DFT results

According to r2SCAN, the 99Ru Mössbauer effect in Ta2Ru3Sn in Pmmm has a mean isomer shift δ with respect to metallic ruthenium of -0.21 mm/s.